First-principles data

Q: What does PBE0-D3(BJ)//ωB97X-D3(BJ) give for the gas-phase reaction TaCl<sub>5</sub> + N<sub>2</sub>H<sub>4</sub> → Ta(NH<sub>2</sub>NH)Cl<sub>4</sub> + HCl (remark: the same calculation in ωB97M-V missed its lab check on transition metals' reaction enthalpies)?
A: The reaction enthalpy at 298 K is -23.0 kJ/mol.

Q: What does rev-vdW-DF2//r2SCAN+rVV10 give for the reaction [C2H3O2]* + Hf(MeCp)2Me(OMe) → Me* + [C2H3O2]Hf(MeCp)2(OMe)* (Hf(MeCp)2Me(OMe) = methoxo(methyl)bis(methylcyclopentadienyl)hafnium) at a full inhibitor layer of acetic acid (bound by AcOH → C2H3O2* + ½ H2; 7.6 per nm²), less one molecule per cell, on bare Ru(0001) (1.57 nm² cell) (remark: not checked against measurements)?
A: The reaction energy (from the separated reactants to the adsorbed products) is -0.86 eV.

Q: What does binary-encounter-Bethe (BEB) theory on Hartree-Fock orbitals with an ωB97M-V threshold give for gaseous SH(NEtMe) (name: (ethylmethylamido)hydridosulfur) (remark: not checked against measurements)?
A: The peak total electron-impact ionization cross section is 14.1 Å² and the electron energy at the peak of the ionization cross section is 73 eV.

Q: What does HSE06 + one-dimensional multiphonon theory give for interstitial Ca in diamond cubic Si (Fd-3m) (net spin 0 μB at charge +2 and 1 μB at charge +1) (remark: from an extrapolated curve; other routes probably dominate; such values missed their lab check badly, and real capture can be far faster)?
A: The direct multiphonon capture cross-section at 300 K (electron capture at charge +2) is 6.8e-17 cm², the direct multiphonon capture cross-section at 150 K (electron capture at charge +2) is 2.7e-17 cm², the direct multiphonon capture cross-section at 450 K (electron capture at charge +2) is 1.8e-16 cm², the direct multiphonon capture coefficient at 300 K (electron capture at charge +2) is 1.4e-09 cm³/s and the activation energy of the capture cross-section near 300 K (electron capture at charge +2) is 0.05 eV.

Task: estimate the r2SCAN on r2SCAN+rVV10 geometries result for a C atom (in C2H5; bonded to 3 H and C) of reacted GaEt3 (split into C4H10Ga (on Al and O) and C2H5 (on Al)) on clean α-Al<sub>2</sub>O<sub>3</sub>(0001) (coverage 0.73 per nm²) (remark: other products may be lower).
Answer: Bader charge of C (ground state) 0.02 e, Bader charge of C (with the core hole, counting its charge) -1.09 e and adsorbate's gain of Bader electrons with the core hole (which overstates the charge transfer) 0.10

Task: estimate the LAK on r2SCAN geometries result for an O atom (bonded to 1 In and 2 Ga at 1.81 to 2.22 Å) in InGaZnO<sub>4</sub> (amorphous, low density, 4.75 g/cm³) (defect-free, quenched sample 2) (remark: such values missed their lab check; a learned potential made the glass).
Answer: quadrupole coupling C_Q of ¹⁷O 5.02 MHz

Task: estimate the LC-ωPBE-D3(BJ)/SMD//B3LYP-D4 result for the aqueous cleavage of the Si-Si bond of SiHF2-SiH3 (a cluster model of silicon) by F⁻ (3 further explicit waters, etchant at 1 mol/L, an alternative to the lowest path found, associative path) (remark: this method missed its lab check).
Answer: Gibbs energy barrier at 25 °C (largest rise from the reactants or any minimum reached first) 92.0 kJ/mol

Q: What does PBEsol give for the Rh vacancy on Si-terminated B20 RhSi(111) (ideal cut, lowest-energy termination) (remark: not checked against measurements; this ideal face wouldn't be stable in equilibrium)?
A: The effective formation energy (against the bulk, stoichiometric crystal at 300 °C) is 1.75 eV.